At the spin-polarized r²SCAN+rVV10 on geometries relaxed without spin level, the RuO2/o-Hf0.5Zr0.5O2/RuO2 stack in short circuit ((001)-oriented Pca2_1 film, O-terminated (100) electrodes) (8 cation planes thick, ordered alloy, rutile RuO2 strained to fit the film, abrupt single-domain model, polarization counted from cubic fluorite, with 1/2 O removed and 1/2 N added for each outermost cation at its top interface, polarized away from the top interface) (remark: not checked against measurements; an electrode reconstructed; an energy is sensitive to spin; the reference film became distorted at an interface; includes any change in the interface's reconstruction) shows an energy change from the stoichiometric interface (relative to O2 and N2 at 0 K, uncorrected) of 2.64 eV per O replaced.
At the RPBE on r²SCAN+rVV10 geometries level, the TiN/o-Hf0.5Zr0.5O2/TiN stack in short circuit ((001)-oriented Pca2_1 film, Ti-terminated (111) electrodes) (8 cation planes thick, ordered alloy, rock-salt TiN strained to fit the film, abrupt single-domain model, polarization counted from cubic fluorite, with 1/2 O removed and 1/2 N added for each outermost cation at its top interface, polarized toward the top interface) (remark: not checked against measurements; the film became distorted at an interface; the reference film became distorted at an interface; includes any change in the interface's reconstruction) shows an energy change from the stoichiometric interface (relative to O2 and N2 at 0 K, uncorrected) of 1.76 eV per O replaced.
At the PBEsol on r²SCAN+rVV10 geometries level, a shorted capacitor of polar (Pca21) Hf0.5Zr0.5O2 (001) between Ta-ended TaN(111) electrodes (8 cation planes thick, ordered alloy, rock-salt TaN strained to fit the film, abrupt single-domain model, polarization counted from cubic fluorite, with 1/2 O removed and 1/2 N added for each outermost cation at its top interface, polarized away from the top interface) (remark: not checked against measurements; an electrode reconstructed; an electrode reconstructed in the reference capacitor; includes any change in the interface's reconstruction) shows an energy change from the stoichiometric interface (relative to O2 and N2 at 0 K, uncorrected) of 0.78 eV per O replaced.
According to r²SCAN+rVV10, FE Hf0.5Zr0.5O2(111) (Pca2_1) between (111)-oriented iridium plates with no voltage across them (6 cation planes thick, ordered alloy, fcc Ir strained to fit the film, abrupt single-domain model, polarization counted from cubic fluorite, with 1/2 O removed and 1/2 N added for each outermost cation at its top interface, polarized toward the top interface) (remark: not checked against measurements; includes any change in the interface's reconstruction) has an energy change from the stoichiometric interface (relative to O2 and N2 at 0 K, uncorrected) of 2.71 eV per O replaced.